Crystal	Space group	Method	Remark	Result
vanadium gallium nitride (V₆GaN)	R3̄	MACE-MPA-0 (machine-learned potential)	-	G_H 24.56 GPa; VRH Young's modulus 69.37 GPa; second-order elastic constant C11 200.8 GPa; second-order elastic constant C12 103.6 GPa; second-order elastic constant C13 90.90 GPa; second-order elastic constant C33 210.2 GPa
CrRhPtPd	P4mm	MACE-MPA-0 (machine-learned potential)	-	G_H 95.19 GPa; VRH Young's modulus 248.4 GPa; ν (Hill average) 0.305; longitudinal sound speed in the polycrystalline material 5.068 km s⁻¹; transverse acoustic velocity v_T in polycrystalline form 2.686 km s⁻¹; elastic Debye temperature θ_D 367.7 K
Ag₂FeGeSe₄	Pmn2₁	PET-OMat-S (machine-learned potential)	not the ground state	G_H 14.92 GPa; VRH Young's modulus 40.56 GPa; ν (Hill average) 0.359; longitudinal sound speed in the polycrystalline material 3.547 km s⁻¹; transverse acoustic velocity v_T in polycrystalline form 1.661 km s⁻¹; elastic Debye temperature θ_D 189.6 K
FePtPdNi	P2/m	MACE-MPA-0 (machine-learned potential)	-	G_H 81.99 GPa; VRH Young's modulus 216.2 GPa; ν (Hill average) 0.318; longitudinal sound speed in the polycrystalline material 4.968 km s⁻¹; transverse acoustic velocity v_T in polycrystalline form 2.566 km s⁻¹; elastic Debye temperature θ_D 356.0 K
diplatinum silicide	I4/mmm	MACE-MPA-0 (machine-learned potential)	doubtful	G_H 48.40 GPa; VRH Young's modulus 133.9 GPa; second-order elastic constant C11 250.4 GPa; second-order elastic constant C12 162.4 GPa; second-order elastic constant C44 51.58 GPa; ν (Hill average) 0.384
Cr-Au compound CrAu₃	I4/mmm	PET-OMat-S (machine-learned potential)	-	G_H 27.99 GPa; VRH Young's modulus 76.40 GPa; ν (Hill average) 0.365; longitudinal sound speed in the polycrystalline material 2.910 km s⁻¹; transverse acoustic velocity v_T in polycrystalline form 1.343 km s⁻¹; elastic Debye temperature θ_D 174.5 K
C₆H₁₈B₃Cl₆N₃Pb₃	R3c	rVV10	-	G_H 6.61 GPa; VRH Young's modulus 17.23 GPa; second-order elastic constant C11 30.21 GPa; second-order elastic constant C12 9.92 GPa; second-order elastic constant C13 9.20 GPa
Cu-Au compound Cu₇Au₂	P3̄1m	EAM (force field)	-	G_H 19.03 GPa; VRH Young's modulus 54.08 GPa; second-order elastic constant C11 153.8 GPa; second-order elastic constant C12 96.42 GPa; second-order elastic constant C13 86.00 GPa; second-order elastic constant C33 178.6 GPa